cubic copper (Cu) (Fm-3m), decohesion at a (111) layer of bismuth atoms substituting for copper, Bi coverage 2.01 atoms nm⁻² or 1 per 9 primitive 1×1 cells, no net cell charge, cleavage through a 2.06 Å interlayer gap / r2SCAN (remark: this method missed its lab check) / change in relaxed work of separation per Bi atom (bulk-to-surface segregation energy, negative if embrittling) -2.91 eV / relative change in relaxed cleavage energy compared with the pristine crystal -29.8 %